ZrPtGe (F-43m) by r²SCAN → C11 224 GPa, C12 124 GPa, C44 80.3 GPa
chrysoberyl (beryllium aluminate) by r²SCAN → C11 445 GPa, C12 126 GPa, C13 109 GPa, C22 472 GPa, C23 103 GPa, C33 532 GPa
Ti4Ru3Ir (#47) by r²SCAN → C11 377 GPa, C12 154 GPa, C13 150 GPa, C22 380 GPa, C23 184 GPa, C33 381 GPa
Pd2SeS (#115) by r²SCAN → C11 137 GPa, C12 45.7 GPa, C13 93.9 GPa, C33 222 GPa, C44 9.4 GPa, C66 5.9 GPa
K2Co(H2P2O7)2·2H2O (P-1) by r²SCAN+U → C11 67.5 GPa, C12 10.3 GPa, C13 5.1 GPa, C22 55.0 GPa, C23 16.2 GPa, C33 54.5 GPa
Pd3Cu2Ga4 (#12) by r²SCAN → C46 -7.3 GPa
BiAuCl6 (#2) by r²SCAN+rVV10 → C11 19.3 GPa, C12 19.8 GPa, C13 7.6 GPa, C22 64.0 GPa, C23 14.6 GPa, C33 35.6 GPa
Mn(SO4)(OH)·2H2O (#14) by r²SCAN+U+rVV10 → C11 87.2 GPa, C12 34.8 GPa, C13 32.0 GPa, C22 115 GPa, C23 32.7 GPa, C33 68.7 GPa
La3Pt4P2 (#12) by r²SCAN → C46 -4.7 GPa
La3Zn11 (#71) by r²SCAN → C44 44.0 GPa, C55 16.2 GPa, C66 40.9 GPa
LiY2Ti2O5S2 (Immm) by r²SCAN → C11 244 GPa, C12 86.6 GPa, C13 86.0 GPa, C22 302 GPa, C23 86.5 GPa, C33 192 GPa
Cu2NbV3(PO4)6 (#1) by r²SCAN+U → C45 -4.9 GPa, C46 -9.2 GPa, C56 6.3 GPa
CuInTiSe3 (#63) by r²SCAN → C11 99.7 GPa, C12 24.6 GPa, C13 20.0 GPa, C22 45.4 GPa, C23 14.1 GPa, C33 113 GPa
cubic BaSnO3 (Pm-3m) by r²SCAN → C11 293 GPa, C12 91.5 GPa, C44 104 GPa
Mg5Zn6Al (#71) by r²SCAN (remark: elastically unstable) → C11 99.4 GPa, C12 53.0 GPa, C13 17.5 GPa, C22 71.9 GPa, C23 60.0 GPa, C33 103 GPa
Ca5As8 (#12) by r²SCAN+rVV10 → C44 39.3 GPa, C55 41.1 GPa, C66 34.5 GPa, C15 -9.6 GPa, C25 12.1 GPa, C35 0.5 GPa
Fe2PdPt4Cu (#99) by r²SCAN → C11 366 GPa, C12 115 GPa, C13 179 GPa, C33 284 GPa, C44 95.7 GPa, C66 48.7 GPa
Ti3NbC (#12) by r²SCAN → C11 250 GPa, C12 113 GPa, C13 118 GPa, C22 248 GPa, C23 106 GPa, C33 213 GPa
Sc2Pt4GaAl (#38) by r²SCAN → C44 84.0 GPa, C55 50.5 GPa, C66 55.3 GPa
Ca2PtCu (#11) by r²SCAN → C44 33.0 GPa, C55 25.7 GPa, C66 32.4 GPa, C15 -1.4 GPa, C25 1.5 GPa, C35 6.2 GPa
Sr2YWO6 (P21/c) by r²SCAN+U → C44 59.0 GPa, C55 69.3 GPa, C66 89.6 GPa, C15 -0.4 GPa, C25 3.6 GPa, C35 -7.1 GPa
CuScTe2 (R3m) by r²SCAN+rVV10 → C11 93.7 GPa, C12 39.0 GPa, C13 43.2 GPa, C33 135 GPa, C44 20.5 GPa, C14 -4.8 GPa
Sn2TeSe (#26) by r²SCAN+rVV10 → C44 17.4 GPa, C55 13.3 GPa, C66 35.6 GPa
YAl (#63) by r²SCAN → C11 75.0 GPa, C12 45.4 GPa, C13 56.0 GPa, C22 136 GPa, C23 30.3 GPa, C33 110 GPa
NaLi2BP2O8 (#2) by r²SCAN → C11 124 GPa, C12 45.6 GPa, C13 46.7 GPa, C22 109 GPa, C23 36.8 GPa, C33 141 GPa
In4As3Se (I-42m) by r²SCAN+rVV10 → C11 63.0 GPa, C12 43.6 GPa, C13 44.2 GPa, C33 66.0 GPa, C44 11.5 GPa, C66 13.9 GPa
leiteite zinc metaarsenite by r²SCAN+rVV10 → C11 89.2 GPa, C12 30.1 GPa, C13 17.5 GPa, C22 73.6 GPa, C23 18.5 GPa, C33 68.3 GPa
Sc2ZrAl (#123) by r²SCAN → C11 137 GPa, C12 31.4 GPa, C13 67.5 GPa, C33 95.8 GPa, C44 83.4 GPa, C66 54.5 GPa
RbGdW2O8 (#15) by r²SCAN → C44 57.2 GPa, C55 55.1 GPa, C66 43.4 GPa, C15 -1.2 GPa, C25 13.4 GPa, C35 19.4 GPa
Co2SiO4 (Pnma) by r²SCAN+U → C44 59.5 GPa, C55 65.9 GPa, C66 48.3 GPa
Ag5Au (P-62m) by r²SCAN → C11 156 GPa, C12 100 GPa, C13 77.6 GPa, C33 172 GPa, C44 24.8 GPa
V3CrFe2 (#65) by r²SCAN → C11 228 GPa, C12 46.6 GPa, C13 39.2 GPa, C22 231 GPa, C23 40.2 GPa, C33 224 GPa